r2SCAN+rVV10 run on initially unpassivated ruthenium (10-10) surface with bromine adsorbed to an areal density of 1.1 atoms/nm², A = 0.92 nm² per surface cell (remark: from a provisional projection; r2SCAN+rVV10's magnetism here may be an artefact) finished: mean Br-Ru ICOHP for added bromine bonded to 2 Ru = -2.29 eV, average Br–Ru ICOBI of added Br atoms coordinated to 2 Ru = 0.38